- monoclinic ordered W0.25Mo0.75O3 (Pm), substitutional phosphorus impurity at the oxygen site (site 4 of 12), 4.17% P-doped: rVV10 length of lattice vector a 3.919 Å, b-axis lattice constant 3.726 Å, c 15.04 Å, mean dopant–nearest-neighbour distance 2.237 Å, volume change per atom 6.494 %
- monoclinic HfSi3O8 (P2/m): PBE length of lattice vector a 4.388 Å, b-axis lattice constant 2.843 Å, c 8.917 Å, cell angle beta (conventional cell) 90.19 degrees